| Compound | Symmetry | Case | Method | Remark | Result |
|---|---|---|---|---|---|
| baddeleyite (zirconia) | - | pair made of Ge on the Zr site and Sc on the Zr site, charge 0, spin 1/2, about C1 symmetry, nucleus: Zr with 7 O at 2.08 to 2.22 Å, 3.17 Å from the atom with the most spin | HSE | a lower, rearranged state exists | ⁹¹Zr quadrupole coupling constant C_Q -24.7 MHz; η_Q 0.65; integrated spin magnetization in the atom's Voronoi volume -0.005 electrons; s contribution to the site's PAW-sphere spin magnetisation -0.001 electrons; d-orbital spin population in the atom's PAW sphere -0.004 electrons |
| ordered Hf0.5Zr0.5O2 | Pc | Au on the Hf site, polar orthorhombic phase, Hf and Zr in alternate (001) planes, charge -2, spin 1/2, about C1 symmetry, nucleus: Zr with 7 O at 2.05 to 2.23 Å, 3.44 Å from the atom with the most spin | HSE | not checked against measurements | ⁹¹Zr quadrupole coupling constant C_Q -21.3 MHz; η_Q 0.48 |